Calculated properties

compound & method & remark & minimum energy thermochemically required for the reaction at 0 K [eV] \\
\hline
the gas-phase ion-pair formation e⁻ + HfCl4(AsH3) → HfCl3(AsH3)⁺ + Cl⁻ + e⁻ & CCSD(T)//ωB97X-D3(BJ) & not checked against measurements & 7.69 \\